Within r2SCAN-D4//PBE0-D3(BJ), the gas-phase reaction SeI → Se + I (remark: spin-orbit coupling is treated only roughly) is found to have a bond dissociation enthalpy, ΔH_298 of 204.3 kJ mol⁻¹.
the gas-phase reaction BBr3(py) → BBr3 + pyridine (py: pyridine) was studied in r2SCAN-D4//PBE0-D3(BJ) (remark: this method missed its lab check), where its bond dissociation enthalpy, ΔH_298 equals 116.7 kJ mol⁻¹.
the gas-phase reaction HfF2 → HfF + F was studied in ωB97M-V//PBE0-D3(BJ) (remark: not checked against measurements; spin-orbit coupling is treated only roughly), where its bond dissociation enthalpy, ΔH_298 equals 650.7 kJ mol⁻¹, its G(products) − G(reactants) at 298 K and 1 bar equals 616 kJ mol⁻¹, its G(products) − G(reactants) at 500 K and 1 bar equals 592 kJ mol⁻¹ and its G(products) − G(reactants) at 700 K and 1 bar equals 567 kJ mol⁻¹.
the gas-phase reaction SiMe3(StBu) → SiMe3 + StBu was studied in ωB97M-V//PBE0-D3(BJ) (remark: not checked against measurements), where its bond dissociation enthalpy, ΔH_298 equals 381.1 kJ mol⁻¹, its G(products) − G(reactants) at 298 K and 1 bar equals 327 kJ mol⁻¹, its G(products) − G(reactants) at 500 K and 1 bar equals 288 kJ mol⁻¹ and its G(products) − G(reactants) at 700 K and 1 bar equals 250 kJ mol⁻¹.
the gas-phase reaction CrO2Cl2 → CrO2Cl + Cl was studied in ωB97M(2)//PBE0-D3(BJ), where its bond dissociation enthalpy, ΔH_298 equals 347.8 kJ mol⁻¹.
the gas-phase reaction MoO2(tBu-amd)2 → MoO2(tBu-amd) + tBu-amd (tBu-amd: N,N'-di-tert-butylacetamidinato) was studied in PBE0-D3(BJ) (remark: not checked against measurements), where its bond dissociation enthalpy, ΔH_298 equals 229.4 kJ mol⁻¹ and its ΔS of reaction at T = 298 K and p = 1 bar equals 255 J/(mol K).
Within CCSD(T)//PBE0-D3(BJ), the gas-phase reaction Si(OMe)3(OtBu) → Si(OMe)2(OtBu) + OMe (remark: not checked against measurements) is found to have a bond dissociation enthalpy, ΔH_298 of 526.6 kJ mol⁻¹.
Within ωB97M-V//PBE0-D3(BJ), the gas-phase reaction TiCl4(NMe3) → TiCl4 + NMe3 (remark: not checked against measurements) is found to have a bond dissociation enthalpy, ΔH_298 of 69.1 kJ mol⁻¹, a G(products) − G(reactants) at 298 K and 1 bar of 18 kJ mol⁻¹, a G(products) − G(reactants) at 500 K and 1 bar of -18 kJ mol⁻¹ and a G(products) − G(reactants) at 700 K and 1 bar of -53 kJ mol⁻¹.
the gas-phase reaction Hf(hmds)(OMe)3 → Hf(OMe)3 + hmds (hmds: bis(trimethylsilyl)amido) was studied in CCSD(T)//PBE0-D3(BJ) (remark: not checked against measurements), where its bond dissociation enthalpy, ΔH_298 equals 477.9 kJ mol⁻¹.
the gas-phase reaction ScCl2(OtBu) → ScCl2 + OtBu was studied in ωB97M-V//PBE0-D3(BJ) (remark: not checked against measurements; unsure, as CCSD(T) disagrees), where its bond dissociation enthalpy, ΔH_298 equals 488.5 kJ mol⁻¹, its G(products) − G(reactants) at 298 K and 1 bar equals 441 kJ mol⁻¹, its G(products) − G(reactants) at 500 K and 1 bar equals 406 kJ mol⁻¹ and its G(products) − G(reactants) at 700 K and 1 bar equals 371 kJ mol⁻¹.
the gas-phase reaction SbCl2(NHMe) → SbCl2 + NHMe was studied in CCSD(T)//PBE0-D3(BJ) (remark: not checked against measurements), where its bond dissociation enthalpy, ΔH_298 equals 261.3 kJ mol⁻¹.
the gas-phase reaction Co(iPrCp)2 → Co(iPrCp) + iPrCp was studied in PBE0-D3(BJ) (remark: not checked against measurements; a ground state's spin is unsure), where its bond dissociation enthalpy, ΔH_298 equals 351.3 kJ mol⁻¹ and its ΔS of reaction at T = 298 K and p = 1 bar equals 232 J/(mol K).
Within CCSD(T)//PBE0-D3(BJ), the gas-phase reaction BF3(NCMe) → BF3 + MeCN (NCMe: acetonitrile) is found to have a bond dissociation enthalpy, ΔH_298 of 26.2 kJ mol⁻¹.
Within ωB97M(2)//PBE0-D3(BJ), the gas-phase reaction SiF3(NiPr2) → SiF3 + NiPr2 (remark: not checked against measurements) is found to have a bond dissociation enthalpy, ΔH_298 of 440.7 kJ mol⁻¹.
the gas-phase reaction TiCp(NEtMe)3 → TiCp(NEtMe)2 + NEtMe was studied in ωB97M(2)//PBE0-D3(BJ) (remark: not checked against measurements), where its bond dissociation enthalpy, ΔH_298 equals 296.1 kJ mol⁻¹.
the gas-phase reaction SiCl3(OSiH3) → SiCl2(OSiH3) + Cl was studied in PBE0-D3(BJ), where its bond dissociation enthalpy, ΔH_298 equals 457.5 kJ mol⁻¹ and its ΔS of reaction at T = 298 K and p = 1 bar equals 149 J/(mol K).
Within r2SCAN-D4//PBE0-D3(BJ), the gas-phase reaction GaF2(OH) → GaF(OH) + F (remark: not checked against measurements) is found to have a bond dissociation enthalpy, ΔH_298 of 499.5 kJ mol⁻¹.
the gas-phase reaction Ga(NMe2)(OH)2 → Ga(OH)2 + NMe2 was studied in ωB97M-V//PBE0-D3(BJ) (remark: not checked against measurements), where its bond dissociation enthalpy, ΔH_298 equals 300.4 kJ mol⁻¹, its G(products) − G(reactants) at 298 K and 1 bar equals 248 kJ mol⁻¹, its G(products) − G(reactants) at 500 K and 1 bar equals 211 kJ mol⁻¹ and its G(products) − G(reactants) at 700 K and 1 bar equals 176 kJ mol⁻¹.
Within ωB97M(2)//PBE0-D3(BJ), the gas-phase reaction Si(iPr)4 → Si(iPr)3 + iPr is found to have a bond dissociation enthalpy, ΔH_298 of 349.5 kJ mol⁻¹.
the gas-phase reaction SbCl2I → SbCl2 + I was studied in ωB97M(2)//PBE0-D3(BJ), where its bond dissociation enthalpy, ΔH_298 equals 210.2 kJ mol⁻¹.
Within r2SCAN-D4//PBE0-D3(BJ), the gas-phase reaction PbEt3 → PbEt2 + Et is found to have a bond dissociation enthalpy, ΔH_298 of 84.8 kJ mol⁻¹.
Within CCSD(T)//PBE0-D3(BJ), the gas-phase reaction GaBr3(NCMe) → GaBr3 + MeCN (NCMe: acetonitrile) is found to have a bond dissociation enthalpy, ΔH_298 of 78.4 kJ mol⁻¹.
the gas-phase reaction Ga(dmae) → Ga + dmae (dmae: 2-dimethylaminoethoxo) was studied in ωB97M-V//PBE0-D3(BJ) (remark: not checked against measurements), where its bond dissociation enthalpy, ΔH_298 equals 425.6 kJ mol⁻¹, its G(products) − G(reactants) at 298 K and 1 bar equals 385 kJ mol⁻¹, its G(products) − G(reactants) at 500 K and 1 bar equals 356 kJ mol⁻¹ and its G(products) − G(reactants) at 700 K and 1 bar equals 327 kJ mol⁻¹.
Within CCSD(T)//PBE0-D3(BJ), the gas-phase reaction Ti(OMe)4(NHMe2) → Ti(OMe)4 + HNMe2 (remark: not checked against measurements) is found to have a bond dissociation enthalpy, ΔH_298 of 72.0 kJ mol⁻¹.
Within ωB97M-V//PBE0-D3(BJ), the gas-phase reaction ScCp2(NEt2) → ScCp2 + NEt2 (remark: not checked against measurements; unsure, as CCSD(T) disagrees) is found to have a bond dissociation enthalpy, ΔH_298 of 303.0 kJ mol⁻¹, a G(products) − G(reactants) at 298 K and 1 bar of 235 kJ mol⁻¹, a G(products) − G(reactants) at 500 K and 1 bar of 191 kJ mol⁻¹ and a G(products) − G(reactants) at 700 K and 1 bar of 149 kJ mol⁻¹.
Within CCSD(T)//PBE0-D3(BJ), the gas-phase reaction GeMe3 → GeMe2 + Me (remark: a structure keeps a stray imaginary mode) is found to have a bond dissociation enthalpy, ΔH_298 of 199.9 kJ mol⁻¹.
Within r2SCAN-D4//PBE0-D3(BJ), the gas-phase reaction SiH3(dmae) → SiH3 + dmae (dmae: 2-dimethylaminoethoxo) (remark: not checked against measurements) is found to have a bond dissociation enthalpy, ΔH_298 of 406.3 kJ mol⁻¹.
the gas-phase reaction InMe2(NEtMe) → InMe2 + NEtMe was studied in ωB97M(2)//PBE0-D3(BJ) (remark: not checked against measurements), where its bond dissociation enthalpy, ΔH_298 equals 270.7 kJ mol⁻¹.
the gas-phase reaction WCl(OiPr)5 → WCl(OiPr)4 + OiPr was studied in PBE0-D3(BJ) (remark: not checked against measurements), where its bond dissociation enthalpy, ΔH_298 equals 312.0 kJ mol⁻¹ and its ΔS of reaction at T = 298 K and p = 1 bar equals 217 J/(mol K).
the gas-phase reaction GeMe2(OMe)2 → GeMe(OMe)2 + Me was studied in ωB97M-V//PBE0-D3(BJ), where its bond dissociation enthalpy, ΔH_298 equals 338.5 kJ mol⁻¹, its G(products) − G(reactants) at 298 K and 1 bar equals 288 kJ mol⁻¹, its G(products) − G(reactants) at 500 K and 1 bar equals 253 kJ mol⁻¹ and its G(products) − G(reactants) at 700 K and 1 bar equals 218 kJ mol⁻¹.
Within ωB97M-V//PBE0-D3(BJ), the gas-phase reaction Sc(C5Me5)3 → Sc(C5Me5)2 + C5Me5 (remark: not checked against measurements) is found to have a bond dissociation enthalpy, ΔH_298 of 145.3 kJ mol⁻¹, a G(products) − G(reactants) at 298 K and 1 bar of 63 kJ mol⁻¹, a G(products) − G(reactants) at 500 K and 1 bar of 8 kJ mol⁻¹ and a G(products) − G(reactants) at 700 K and 1 bar of -46 kJ mol⁻¹.
Within ωB97M(2)//PBE0-D3(BJ), the gas-phase reaction BiPhCl2 → BiCl2 + Ph (remark: not checked against measurements) is found to have a bond dissociation enthalpy, ΔH_298 of 254.9 kJ mol⁻¹.